We ran r²SCAN on CoZr2 in I4/mcm, #140 and found that its electronic DOS in a window of about ±0.4 eV centered on the Fermi energy is 1.036 states/eV per atom.
We ran optB86b-vdW on NiIrTiSc in F-43m, #216 and found that its electronic DOS in a window of about ±0.4 eV centered on the Fermi energy is 0.905 states/eV per atom.
We ran r²SCAN on Ba3Cu6Si2Ge in C2/m and found that its ρ is 5.937 g/cm^3, its mean distance to the closest neighbouring atom is 2.616 Å, its lattice parameter along the a axis is 7.260 Å, its b-axis length is 12.57 Å, its c is 6.151 Å and its β (conventional cell) is 113.2 degrees.
When a substitutional As impurity at the S site (As_S) (next to 3 Cd and 1 Mg) in HgCd3Mg2S6 in Cm, #8 (1/18 substitution) is calculated with r²SCAN, the substitutional energy is 2.79 eV.
When W2Ta2ZrHf3Si4 in Pm, #6 is calculated with GGA-PBEsol, the formation energy per atom is -0.75 eV atom⁻¹.
We ran r²SCAN on In substituting for Ru in RuIrCo in I4mm (1 in 9) and found that its lattice parameter along the a axis is 2.693 Å, its c is 10.89 Å, its average of the 12 shortest interatomic distances from the doping site is 2.729 Å and its volumetric strain based on volume per atom is 1.889 %.
When AgCu3N4C4O4 in P-1, #2 is calculated with rev-vdW-DF2 (remark: doubtful: the cell and its end members may not have kept one structure), the energy of mixing ΔE_mix (reference states: AgNCO and CuNCO, both in space group Cmcm) is -3.737 meV atom⁻¹.
When a neutral Sb-site vacancy (V_Sb) (site 2 of 3) in Al2In2AsSb3 in Pm, #6 (32 atoms per supercell, pure elements as reference) is calculated with DFT-LDA (remark: doubtful: it includes the strain energy of another functional's geometry), the E_f is 2.31 eV.
When a substitutional Ge impurity at the Ga site (Ge_Ga) (next to 4 P) in Al4Ga3P6As in R3m, #160 (1/9 substitution) is calculated with r²SCAN (remark: doubtful), the net μ_spin per cell is 0.374 μ_B and the highest spin moment of any atom is 0.054 μ_B.
We ran HISS+SOC on the (010) double perovskite ScCa2SbO6 surface (t_film = 8.5 Å) and found that its ionization energy is 7.71 eV.
When a sheet of TaMnTe2 is calculated with HSE, the electronic DOS in a window of about ±0.4 eV centered on the Fermi energy is 0.261 states/eV per atom, the spin polarization near the Fermi level is -14.20 % and the highest spin moment of any atom is 3.148 μ_B.
We ran HSE on the (110) NbTaTi2C4 surface in P4mm, #99 (t_film = 4.4 Å) and found that its electronic DOS in a window of about ±0.2 eV centered on the Fermi energy is 0.267 states/eV per atom.
When Ti4CoSn in P4/mcc is calculated with r²SCAN+rVV10, the average volume per atom is 16.9 Å³/atom.
We ran DFT-LDA on a substitutional Ta impurity at the Nb site (Ta_Nb) (site 2 of 2) in MoNb2Se4Te2 in P3m1, #156 (25% Ta doping) and found that its electronic DOS in a window of about ±0.4 eV centered on the Fermi energy is 0.661 states/eV per atom.
When the (11-20) AlCu2Ca surface in R3m, #160 (t_film = 4.2 Å) is calculated with r²SCAN, the electronic DOS in a window of about ±0.2 eV centered on the Fermi energy is 0.808 states/eV per atom.
When a neutral Sn vacancy in SnGeSi6 in Pmm2 (32-atom cell) is calculated with optB86b-vdW (remark: doubtful), the net μ_spin per cell is 0.002 μ_B.
When BiZnMg in C2/m, #12 is calculated with vdW-DF3-opt2, the calculated band gap is 0.00 eV.
When the (010) surface of La2ScInO6 in P21/c (5.7 Å film) is calculated with DFT-LDA (remark: doubtful: it includes the strain energy of another functional's geometry), the γ_surf is 1.32 J/m2.
We ran HSE on the (010) CuNi3 surface in C2/m, #12 (t_film = 7.4 Å) (remark: doubtful: the run may have ended in a false, metastable or unconverged electronic or spin state) and found that its electronic DOS in a window of about ±0.2 eV centered on the Fermi energy is 0.208 states/eV per atom, its spin polarization near the Fermi level is 25.66 % and its highest spin moment of any atom is 1.195 μ_B.
When the (10-10) Al3Zn2 surface in P-3m1, #164 (t_film = 9.7 Å) is calculated with DFT-LDA (remark: doubtful), the electronic DOS in a window of about ±0.2 eV centered on the Fermi energy is 0.369 states/eV per atom.
When a 2D form of beta-tellurium monoiodide in C2/m, #12 (1 monolayer) is calculated with HSE06+D3(BJ), the calculated direct band gap is 1.896 eV and the hole eff. mass (directional harmonic avg.) is 0.584 m₀. In the lab, bulk TeI (α, P-1) shows a band gap of 1.3 eV (single crystal, electrical conductivity vs temperature).
We ran r²SCAN+D3(BJ) on a substitutional Pb impurity at the Ta site (Pb_Ta) in 1T-tantalum disulfide (25% Pb doping) and found that its lattice parameter along the a axis is 3.623 Å, its c is 5.750 Å, its average of the 6 shortest interatomic distances from the doping site is 2.709 Å and its volumetric strain based on volume per atom is 12.63 %.
When V2CdBr6 in C2/m is calculated with rev-vdW-DF2, the average volume per atom is 26.7 Å³/atom.
We ran r²SCAN+SOC on the (11-20) Hf2Mg3 surface in R-3m, #166 (t_film = 11.1 Å) and found that its electron work function is 3.40 eV.
We ran r²SCAN on the (100) surface of Cu5In in Cmmm (7.6 Å film) and found that its γ_surf is 1.38 J/m2.
When a neutral V interstitial in ScVP2O8 in C2/m (36-atom cell) is calculated with vdW-DF2, the net μ_spin per cell is 11 μ_B and the highest spin moment of any atom is 2.567 μ_B.
We ran GGA-PBEsol on the (110) VTiO4 surface in Pmma, #51 (t_film = 5.3 Å) and found that its electron work function is 4.83 eV.
When the (100) surface of In2Ga2S5Se in C2 (13.9 Å film) is calculated with r²SCAN (remark: doubtful: the cells may differ in a second way, such as a distortion that only some of them made, so their differences needn't come from the stated change), the calculated band gap is 1.30 eV.
When the (010) surface of SrCa2In2Ge in Cmcm (11.7 Å film) is calculated with r²SCAN, the calculated band gap is 0.00 eV.
When Mo substituting for Ge in Fe3Ge in Pm-3m (1 in 8) is calculated with r²SCAN (remark: doubtful), the electronic DOS in a window of about ±0.4 eV centered on the Fermi energy is 0.591 states/eV per atom, the spin polarization near the Fermi level is -16.60 % and the highest spin moment of any atom is 2.731 μ_B.
When a 2D form of AlAsSiS in P3m1, #156 (2L) is calculated with rVV10, the hole eff. mass (directional harmonic avg.) is 0.180 m₀.
We ran GGA-PBEsol on a neutral Co-site vacancy (V_Co) (next to 5 Hf and 3 Zr) in Co4ZrHf3 in R-3m, #166 (32 atoms per supercell, pure elements as reference) and found that its E_f is 1.02 eV.